| Formula | Symmetry | Case | Method | Remark | Result |
|---|---|---|---|---|---|
| germanium ditelluride | P4₁2₁2 | - | r2SCAN-L | - | hole eff. mass (directional harmonic avg.) 0.418 m₀ |
| SnSi₃Te₈ | C2 | - | DFT (PBEsol) | - | hole eff. mass (directional harmonic avg.) 0.336 m₀ |
| Ba₂SrCl₆ | P6̄2m | - | vdW-DF3-opt2 | - | hole eff. mass (directional harmonic avg.) 1.173 m₀; G_VRH 19.06 GPa; isotropic Young's modulus in the Voigt–Reuss–Hill (VRH) scheme 49.49 GPa; elastic modulus C11 67.26 GPa; elastic modulus C12 32.58 GPa |
| oxammite (C₂H₁₀N₂O₅) | - | biaxial ε∥ = +0.8%, (100) plane | rVV10 | - | hole eff. mass (directional harmonic avg.) 4.404 m₀; energy difference ΔE with respect to the unstrained lattice 0.180 meV/atom; direction-averaged in-plane stress σip (positive for tension) 0.441 GPa |
| barium metaniobate | Pmma | +2.4% (001) biaxial strain, out-of-plane dimension fixed | DFT (r2SCAN) | doubtful | hole eff. mass (directional harmonic avg.) 3.024 m₀ |
| W₃MoO₁₂ | I4mm | biaxial ε∥ = -2%, (110) plane | DFT (PBEsol) | doubtful | hole eff. mass (directional harmonic avg.) 1.640 m₀ |
| Zn₃SiGe₂C₃S₃ | P31c | - | DFT (LDA) | - | hole eff. mass (directional harmonic avg.) 0.497 m₀ |
| BaCr₂O₄ | Imma | - | DFT (r2SCAN) | not the ground state; doubtful | hole eff. mass (directional harmonic avg.) 3.935 m₀ |